r2SCAN on HSE06 geometries predicts that a Hg_C center in diamond (C) (charge 0, spin 1, about C2v symmetry, nucleus: Hg with 4 C at 1.91 to 1.96 Å, part of the defect, 1.96 Å from the atom with the most spin) (remark: the isotropic part lacks core polarization) has a ¹⁹⁹Hg isotropic hyperfine coupling constant A_iso of -982 MHz and an anisotropic ¹⁹⁹Hg hyperfine constant b (A∥ = a + 2b) of -160 MHz. DFT (r2SCAN) predicts that an O atom (bonded to 3 Ga; 2.08 Å from the defect) at an O vacancy with one H 2.3 Å away (charge -1; as H on metal; the missing O was bonded to 3 Ga; the metals nearest to the vacant site are Ga at 1.0 Å, Ga at 1.7 Å, Ga at 3.0 Å, Ga at 3.5 Å and Ga at 3.6 Å) in a-Ga₂O₃ (remark: not checked against measurements; a learned potential made the glass; metals trap two of the electrons; includes a lasting rearrangement of the glass; without the cell's charged background, about 0.2 eV higher per unit of positive charge; with the core hole its sign may differ) has an initial-state oxygen 1s core-electron binding energy minus its mean value in the film without defects of 0.16 eV and a ΔE_B(O 1s, initial state) with respect to the same site in the defect-free cell of 0.25 eV. rev-vdW-DF2 predicts that the reaction Ti(N(CH3)2)2Cl2* → Ti(N(CH3)2)2Cl* + Cl* on Al-terminated Al3Ti(110) precovered with 5.0 C2H5 per nm² (1.4 nm² of surface per periodic cell) (remark: this method missed its lab check on clean surfaces' barriers; only an estimate, as no saddle converged; it binds differently on the clean surface) has a transition-state destabilisation relative to the clean surface, both energies referenced to the gas (positive = less stable) of 2.07 eV. optB88-vdW on rev-vdW-DF2 geometries gives an ordered monolayer of the thiol C4H10S (R-SH → RS* + ½ H2, R = butyl) on bare θ-TaN(0001), ending in Ta (5.38 molecules per nm², 2 per cell) (remark: not checked against measurements; noisy by about 0.05 eV) a work function of the bare surface of 5.26 eV.